First-principles data

compound  case  method  remark  result
amorphous InGaZnO4 (cooled at 3 K/ps)  Zn atom (bonded to 4 O at 1.88 to 2.01 Å), defect-free, quenched sample 8  LAK on r²SCAN geometries  such values missed their lab check; a learned potential made the glass  nuclear quadrupole coupling constant C_Q of ⁶⁷Zn 21.8 MHz
Σ3 (111)[1-10] symmetric tilt CSL boundary in CsCl-type RhAl with Rh substituted by Ti  one solute atom per 0.61 nm²  RPBE  not checked against measurements; the fracture surfaces are metastable  change in Griffith work of interfacial separation per solute atom (Rice-Wang, negative if embrittling), solute kept at the site where cleavage finds it -0.44 eV
gas-phase ion-pair formation e⁻ + RuCpMe(CO)2 → RuCpMe(CO)⁻ + CO⁺ + e⁻  -  PBE0-D3(BJ)//ωB97X-D3(BJ)  not checked against measurements  thermodynamic threshold (T = 0 K) 14.91 eV
gaseous MePO3H2  name: methylphosphonic acid  r²SCAN-D4//ωB97X-D3(BJ)  this method's mean absolute error is over its lab check's limit  ionisation energy (vertical) 10.72 eV